Calculated properties

At the DD-PBE0 on HSE06 geometries level, the Se-O pair (Se_{As}–O_{As}) in GaAs (charge +1, spin 1/2, about Cs symmetry, nucleus: As with 4 Ga at 2.45 to 2.47 Å, 10.24 Å from the atom with the most spin) (remark: this charge is never the stable one) shows an atomic spin population (Voronoi partitioning) of 0.005 electrons.
At the r2SCAN level, Zr impurity at the coincidence-matched Ru(0001)/Ta(110) (bcc) heterointerface (one solute atom per 0.76 nm², matched at 6:5 surface cells, rotated by 19.5°, Ta strained by 0.2% and -1.8%) (remark: not checked against measurements; an idealized interface, with no sites tried inside the Ta; the conductor would break within itself first) shows a surface segregation energy of the solute at the Ta fracture surface relative to a substitutional site in bulk Ru (negative = favorable) of 0.76 eV.
At the r2SCAN on r2SCAN+rVV10 geometries level, an F atom (in a molecule with no bond to the surface; bonded to Cl; accepting 2 H bonds from O; one of 2 alike) of intact adsorbed ClF3 on surface-hydroxylated (0001) α-Al2O3 (areal density of bridging OH = 15.3 nm⁻²) (coverage 0.73 per nm²) (remark: less sure, as electrons probably drifted into a level that the hole pulls down) shows a QTAIM charge of F in the presence of the core hole, including the hole's charge of 0.04 e and a ΔN_Bader of the adsorbate (core-hole state minus ground state, overestimates charge transfer) of 0.27.
At the CCSD(T)//ωB97X-D3(BJ) level, the gas-phase dissociative ionization e⁻ + Sn(allyl)Me3 → SnMe3 + allyl⁺ + 2 e⁻ (remark: not checked against measurements) shows a thermodynamic threshold (T = 0 K) of 10.51 eV.
At the one-shot HSE06 on r2SCAN+rVV10 orbitals and geometries level, a free-standing (10-10) film of 6 cation layers cut from wurtzite (P63mc) AlN (3×2 cell, bare, doped with 1 Ga for Al per 92 Å² cell, dopants in the outermost cation layer) (remark: not checked against measurements; the k-mesh can miss a band edge) shows an E_vac − E_VBM at the surface closest to the dopants of 6.47 eV, an ionisation energy of the far face of 6.43 eV, a surface electron affinity on the side of the slab closer to the dopants of 2.54 eV, an electron affinity of the far surface of 2.50 eV and a calculated VBM–CBM gap (counting any surface states) of 3.9 eV.
According to ωB97M-V//ωB97X-D3(BJ), the gas-phase dissociation ZrCl3(dmae)⁻ → ZrCl2(dmae) + Cl⁻ (dmae: 2-dimethylaminoethoxo) (remark: not checked against measurements) has an energy of dissociation at 0 K of 2.25 eV.
According to HSE06 ΔSCF on r2SCAN+rVV10 geometries, a Cl atom (in Cl2Ge; bonded to Ge, and to Ge of the surface; one of 2 alike) of reacted GeCl4 (split into Cl2Ge (on Ge) and 2 × Cl (on Ge)) on bare Ge(100), with buckled dimers (p(2×2)) (coverage 0.78 per nm²) (remark: not checked against measurements; other products may be lower) has a Cl 2p3/2 XPS chemical shift referenced to the Cl atom bonded to Ge in the free GeCl4 molecule of -2.81 eV.
At the r2SCAN+rVV10 level, SnS-type SnGeS2 monolayer, GeS side up and SnS side down (uniform polarization reversal at fixed lattice, s is the path length over all atoms) (remark: not checked against measurements) shows a total energy at path coordinate s = 1.49 Å referenced to the starting point of 309.8 meV per 4-atom cell, a total energy at path coordinate s = 1.72 Å referenced to the starting point of 90.4 meV per 4-atom cell and a total energy at path coordinate s = 1.95 Å referenced to the starting point of -0.1 meV per 4-atom cell.
According to RPBE-D3//r2SCAN+rVV10, ZrCp(NMe2)3 adsorbed on fluorinated monoclinic ZrO2(-111), with 18.0 F per nm² (coverage 0.75 per nm², intact) (remark: not checked against measurements; the surface is metastable, as it has a lower form; a bond of the surface opens) has an adsorbate binding energy Eb (more negative = stronger binding) of -1.19 eV.
At the optB88-vdW on rev-vdW-DF2 geometries level, an ordered monolayer of the carboxylic acid C11H5F17O2 (R-COOH → RCOO* + H*, R = 1H,1H,2H,2H-perfluorodecyl, H* on a surface anion) on uncovered (0001) surface of the hexagonal phase of La2O3 (2.49 molecules per nm², 1 per cell) (remark: this kind of calculation missed its lab check; such changes were mostly too negative; includes a rearrangement of the surface) shows a vacuum level shift ΔE_vac on coating, excluding band bending of 0.45 eV.
According to PBEsol, polar orthorhombic (Pca21) ZrO2 with Sc on 6.25% of the cation sites and Cl on 3.12% of the anion sites (stress-free, one quasi-random Zr30Sc2O62Cl2 cell, single domain, axis 1 the long one and 3 along the polarization as counted from fluorite) (remark: not checked against measurements) has a 33 component of the piezoelectric stress tensor e of -1.74 C/m², a 31 component of the piezoelectric stress tensor e of -1.73 C/m², a 32 component of the piezoelectric stress tensor e of -1.88 C/m², a 15 component of the piezoelectric stress tensor e of -0.31 C/m² and a 24 component of the piezoelectric stress tensor e of 0.69 C/m².
According to HISS + transition-state theory with a kT/h prefactor, an O vacancy near the interface of amorphous SiO2 on monolayer MoS2 (4.5 Å into the amorphous SiO2 from interface 1, total charge 0, reaction: Si-Si + H2O → Si-OH + H-Si) (remark: one path at one site in one model; may include a change elsewhere in the stack; the reactants have a lower arrangement; not checked against measurements) has a log10 kf (kf in s⁻¹, ZPE-corrected) at 125 °C of -15.4 and a log10 kf (kf in s⁻¹, ZPE-corrected) at 400 °C of -3.6.
At the r2SCAN ΔSCF on r2SCAN+rVV10 geometries level, a Mo atom (bonded to 4 Ta of the surface) of reacted MoCl5 (split into Mo (on Ta) and 5 × Cl (on Ta)) on bare Ta(110) surface (coverage 0.81 per nm²) (remark: not checked against measurements; other products may be lower; less sure for a transition metal in a compound) shows a vacuum-referenced Mo 3d5/2 binding-energy shift from Mo bonded to 6 C in gas-phase molybdenum hexacarbonyl (using the adsorbate-free surface's work function) of -3.30 eV, an initial-state part of the Mo 3d5/2 shift (relative to Mo bonded to 6 C in gaseous hexacarbonylmolybdenum, after adding the adsorbate-free surface's work function) of -0.22 eV and a final-state (screening) part of the Mo 3d5/2 shift (relative to Mo bonded to 6 C in gaseous hexacarbonylmolybdenum, after adding the adsorbate-free surface's work function) of -3.08 eV.
At the r2SCAN+rVV10 level, polar orthorhombic (Pca21) Hf0.5Zr0.5O2 with Ba on 3.12% of the cation sites and W on 3.12% of the cation sites (stress-free, one quasi-random Hf15Zr15BaWO64 cell, uniform polarization reversal with oxygen crossing the cation planes, through Pbcm) (remark: not checked against measurements) shows a switching barrier Eb of 133.2 meV per formula unit, a ΔE between final and initial polarization states, E_final − E_initial, with dopants kept on their original sites of 1.9 meV per formula unit and a c-axis spontaneous polarization, half the polarization change on switching of 67.3 μC/cm².
At the r2SCAN on HSE06 geometries level, the Li-Pt pair (Li_{i}–Pt_{Si}) in Si (charge -1, spin 1, about Cs symmetry, nucleus: Si with 4 Si at 2.36 Å, 5.96 Å from the atom with the most spin, mean of 4 alike) (remark: the ground state is unsure; sensitive to the k-mesh) shows an atomic spin population (Voronoi partitioning) of 0.032 electrons.
At the r2SCAN+rVV10 level, an m-Hf0.5Zr0.5O2 (111) slab in vacuum (P21/c, 6 cation layers) (Hf and Zr in alternate planes, bare, doped with 2 Y for Hf and 1 O vacancy per 49 Å² cell, dopants in the outermost cation layer) (remark: this method missed its lab check) shows an E_seg(Y) relative to the slab's central layers (negative means segregation is preferred) of -1.035 eV per Y.